Calculated properties

Ge4S2SeTe [Pm], 3 + 3 superlattice; PET-MAD-S 1.6 (machine-learned potential) (remark: doubtful: it relaxed to a cell whose proportions differ from the given one's by over 8%); heat of formation: -0.1 eV per atom
BrIP2Zn4 [P3m1], 1 + 1 superlattice; PET-OMat-S+D3(BJ) (machine-learned potential); heat of formation: -0.4 eV per atom
SSe2TeZn4 [P3m1], 2 + 2 superlattice; DFT-r2SCAN; heat of formation: -0.8 eV per atom
Bi2SeTe2, 2D form; DFT-r2SCAN (remark: doubtful: it includes the strain energy of another functional's geometry); heat of formation: -0.3 eV per atom
N2ScY [R-3m]; DFT (LDA); heat of formation: -2.2 eV per atom
As4CoCu [P-1]; DFT-PBEsol (remark: doubtful: it includes the strain energy of another functional's geometry); heat of formation: -0.1 eV per atom
TaWZr [Imma]; PET-OMAD-S (machine-learned potential); heat of formation: 0.3 eV per atom
cubic perovskite O3SrTa [Pm-3m]; DFT-PBEsol; heat of formation: -3.0 eV per atom
Cd3SSe2 [Imm2]; PET-OMAD-S+D3(BJ) (machine-learned potential); heat of formation: -0.5 eV per atom
GeSi3TaW [Cm]; PET-MAD-S 1.6 (machine-learned potential); heat of formation: -0.2 eV per atom
Bi2Mg2Sr [P-3m1]; DFT-PBE; heat of formation: -0.6 eV per atom
AlGaIn4Sb6 [P3m1], 2 + 2 superlattice; DFT-r2SCAN (remark: doubtful: it includes the strain energy of another functional's geometry); heat of formation: -0.2 eV per atom